compound; space group; functional; result
LaY3B24; Cmmm; r2SCAN; ρλ along the worst axis 21.6 ×10⁻¹⁶ Ω m²
BaLaAu2; P4/mmm; r2SCAN; ρλ along the worst axis 14.1 ×10⁻¹⁶ Ω m²
RhIn5; Pmma; r2SCAN; ρλ along the worst axis 27.8 ×10⁻¹⁶ Ω m²
Y2PtTe; R-3m; r2SCAN+rVV10; ρλ along the worst axis 28.4 ×10⁻¹⁶ Ω m²
CaRuAs2; P4/nmm; r2SCAN; ρλ along the worst axis 358 ×10⁻¹⁶ Ω m²
Pd2Pt4Sb; P1; r2SCAN; ρλ along the worst axis 22.4 ×10⁻¹⁶ Ω m²
LaNi2Ge; P6_3/mmc; r2SCAN; ρλ along the worst axis 32.4 ×10⁻¹⁶ Ω m²
LaRuIrP2; P4/nmm; r2SCAN; ρλ along the worst axis 57.2 ×10⁻¹⁶ Ω m²
YMgPd5Si2; P4/mmm; r2SCAN; ρλ along the worst axis 38.8 ×10⁻¹⁶ Ω m²
V4MnRh5; P4/mmm; r2SCAN; "ρλ along the worst axis 13.0 ×10⁻¹⁶ Ω m²; transport spin polarisation -5 %"
Y3IrGa5; P-62m; r2SCAN; ρλ along the worst axis 28.8 ×10⁻¹⁶ Ω m²
Bi2Ge3S6; R3m; r2SCAN+rVV10; ρλ along the worst axis 450 ×10⁻¹⁶ Ω m²
Tb3Ni7B2; P6_3/mmc; r2SCAN; ρλ along the worst axis 21.8 ×10⁻¹⁶ Ω m²
Cu3Se2Br; Cc; r2SCAN; ρλ along the worst axis 21.5 ×10⁻¹⁶ Ω m²
Ca2Pd4Sb3As; P-4m2; r2SCAN; ρλ along the worst axis 28.1 ×10⁻¹⁶ Ω m²
Ti5Au6Al; Immm; r2SCAN; "ρλ along the worst axis 26.6 ×10⁻¹⁶ Ω m²; transport spin polarisation -30 %"